With WC, we obtain for orthorhombic LuVBiO [Pmma, orthorhombic] a net moment of 0.00 μB/atom. Calculations on ZnSnAsP [I212121] (+3.6% uniaxial strain along [100]) with HSE06 hybrid DFT yield a lattice constant a of 5.961 Å, a lattice constant b of 5.713 Å, a lattice constant c of 11.44 Å, a density of 4.946 g/cm³, a mean distance to the nearest neighbour of 2.467 Å and a shortest distance from P to its first shell of neighbours of 2.418 Å. With DFT (PBEsol), we obtain for orthorhombic Ag2TeS [Cmc21, orthorhombic] an energy of formation of 0.01 eV/atom. With HSE12s, we obtain for rhombohedral La4Te3 [R-3m, rhombohedral] a volume of 36.2 Å³/atom. With PET-OMat-S (machine-learned potential), we obtain for tetragonal Ti4CrMoNi2 [P4/mmm, tetragonal] a shear modulus (Hill average) of 45.59 GPa, a Young's modulus (Hill average) of 124.3 GPa, an elastic constant C11 of 227.0 GPa, an elastic constant C12 of 134.4 GPa, an elastic constant C13 of 100.2 GPa and an elastic constant C33 of 238.7 GPa. Calculations on orthorhombic KInS2 [Pna21, orthorhombic] (under biaxial strain of +2% in the (100) plane) with DFT (PBEsol) yield an energy relative to the unstrained cell of 4.111 meV/atom and a mean in-plane stress, positive in tension of 1.184 GPa. With HISS, we obtain for CuFe2CoNi [P4mm] a calculated band gap of 0.00 eV. With OFR2, we obtain for tetragonal RbMgCuTe2 [I-4m2, tetragonal] (uniaxial strain ε = +1% along [110]) (remark: doubtful) a hole mass (harmonic mean over directions) of 0.579 m_e. With r2SCAN meta-GGA, we obtain for RaCr2Bi2 [I4/mmm] (at 2 GPa) a net moment of 0.00 μB/atom. Calculations on triclinic BaGa [P-1, triclinic] with optPBE-vdW yield a density of states within about 0.2 eV of the Fermi level of 0.699 states/eV per atom. With MACE-MPA-0 (machine-learned potential), we obtain for trigonal Ba4TaNbO9 [P3c1, trigonal] a bulk modulus of 66 GPa. Calculations on tetragonal Sr3HfFe2O9 [P4/mmm, tetragonal] with r2SCAN meta-GGA yield a volume of 12.2 Å³/atom.